With r2SCAN+rVV10, we obtain for C₈H₆N₄O₂ in P2₁/c a formation energy of -0.1 eV/atom. Calculations on YScCr2O8 in F222 with r2SCAN+U shifted to the HSE06 gap yield a refractive index at long wavelengths of 2.25, an electronic permittivity of 5.07, a refractive index at 589 nm of 2.99, a birefringence at long wavelengths of 0.183, a birefringence at 589 nm of 0.068 and an onset of direct absorption at 1 per μm of 2.19 eV. With r2SCAN+rVV10, we obtain for NbRb₂OCl₅ in I4mm a density of 3.19 g/cm³. With r2SCAN+rVV10, we obtain for InKSiSe₃ in P1̄ a field gradient Vzz (K) of 0.87 ×10²¹ V/m², a field gradient's asymmetry (K) of 0.31, a quadrupole coupling size (K) of 1.26 MHz, a highest NQR line (K) of 0.642 MHz, a field gradient Vzz (In) of -8.31 ×10²¹ V/m² and a field gradient's asymmetry (In) of 0.49. Calculations on TaCs₅O₄F₂ in Amm2 with r2SCAN+rVV10 yield an energy above hull of 27 meV/atom, a cohesive energy of 4.71 eV/atom, a density of 5.11 g/cm³ and a formation energy with spin-orbit coupling of -2.598 eV/atom. Calculations on AuCrS₂O₈ in C2/m with r2SCAN+U yield a mean spins with what they induce (Cr) of 3 μB. With DFT-r2SCAN, we obtain for Sr6Ga2N in Fm-3m a net magnetic moment of 0.3 μB/atom. With r2SCAN+rVV10, we obtain for PdY₂BaSe₄ in Cmcm a nearest neighbours (Pd–Se) of 2.55 Å, a nearest neighbours (Y–Se) of 2.80 Å and a nearest neighbours (Ba–Se) of 3.12 Å. With DFT-r2SCAN, we obtain for CuCoZr₂ in P4/mmm a formation energy of -0.2 eV/atom. Calculations on PtRh₄V₅ in P4/mmm with DFT-r2SCAN yield a plasma frequency of 5.35 eV, a rms Fermi velocity of 4.06 ×10⁵ m/s, a resistivity times mean free path of 7.59 ×10⁻¹⁶ Ω m², a lowest plasma frequency of 4.76 eV, a highest plasma frequency of 5.62 eV and a resistivity times mean free path along best axis of 6.64 ×10⁻¹⁶ Ω m². Calculations on CsSm2Ag3Te5 in Cmcm with r2SCAN+rVV10 yield an electrons per atom (filled shells, Cs 5p) of 6.0, a band centre from the valence band top (filled shells, Cs 5p) of -8.70 eV, an electrons per atom (filled shells, Ag 4d) of 9.9, a band centre from the valence band top (filled shells, Ag 4d) of -4.33 eV, an electrons per atom (filled shells, Sm 5d) of 2.0 and an electrons per atom (filled shells, Te 5s) of 1.8. With r2SCAN+rVV10, we obtain for Y8Bi3SbTe4 in R-3m a colour CIELAB (L*) of 63, a colour CIELAB (a*) of -2, a colour CIELAB (b*) of -4 and a colour CIELAB (C*) of 4. With DFT-HSE06, we obtain for Pu₃KCl₈ in Pm3̄m a calculated band gap of 0.0 eV. Calculations on Al₉Ga₂Zn in P4/mmm with DFT-r2SCAN yield an absorption of a small sphere in water (400 to 700 nm) of 2.5 μm²/μm³ and an absorption of a small sphere in water (700 to 1350 nm) of 1.1 μm²/μm³. With r2SCAN+rVV10 shifted to the HSE06 gap, we obtain for Ti2At3Cl3 in P-62m a calculated onset above band gap of 0.04 eV, an onset of direct absorption at 10 per μm of 3.22 eV, a direct absorption at 589 nm of 0.00 per μm and an efficiency of an ideal solar cell 0.5 μm thick by direct absorption of 14.8 %. Calculations on Pd₂CaSb in Pnma with DFT-r2SCAN yield a states at the Fermi level per eV per atom of its element (Ca 3d) of 0.18, a states at the Fermi level per eV per atom of its element (Pd 4d) of 0.20, a states at the Fermi level per eV per atom of its element (Sb 5s) of 0.025 and a states at the Fermi level per eV per atom of its element (Sb 5p) of 0.40. Calculations on In₂PtCoLa₆ in P1̄ with DFT-r2SCAN yield an electrons per atom (filled shells, La 5d) of 2.1, a band centre from the Fermi level (filled shells, La 5d) of -1.74 eV, an electrons per atom (filled shells, La 4f) of 0.2, a band centre from the Fermi level (filled shells, La 4f) of -1.55 eV, an electrons per atom (filled shells, Co 3d) of 7.9 and a band centre from the Fermi level (filled shells, Co 3d) of -2.11 eV. Calculations on NiAg₂CaF₆ in Pmmn with r2SCAN+U yield an energy above hull of 95 meV/atom and a density of 4.88 g/cm³. With DFT-r2SCAN, we obtain for AlCrTiC in P3̄m1 a states at the Fermi level of 0.40 per eV per atom. Calculations on Zr2Ru5InSi2 in P4/mbm with DFT-r2SCAN yield a formation energy of -0.7 eV/atom. Calculations on In₂Au₂Ni₃ in R3̄m with DFT-r2SCAN yield a states at the Fermi level of 0.55 per eV per atom. With DFT-r2SCAN, we obtain for InNi₈La₃ in R3m an electrons per atom (filled shells, In 5s) of 1.2, a band centre from the Fermi level (filled shells, In 5s) of -6.09 eV, an electrons per atom (filled shells, In 5p) of 2.2 and a band centre from the Fermi level (filled shells, In 5p) of -3.42 eV. Calculations on GaRh₄Mg₂Ge in P4/mmm with DFT-r2SCAN yield a unscreened plasma energy of free electrons of 4.61 eV, a least unscreened plasma energy over polarisations of 4.50 eV, a lowest plasmon of 18.76 eV, a sunlight absorbed by an opaque piece of 46 %, a daylight through a 10 nm film of 26 % and a width of hyperbolic range of 0.00 eV. Calculations on Ni2Ge in P63/mmc with DFT-r2SCAN yield a plasma frequency of 5.26 eV, a rms Fermi velocity of 4.47 ×10⁵ m/s, a resistivity times mean free path of 8.53 ×10⁻¹⁶ Ω m², a lowest plasma frequency of 4.18 eV, a highest plasma frequency of 5.72 eV and a resistivity times mean free path along best axis of 7.48 ×10⁻¹⁶ Ω m².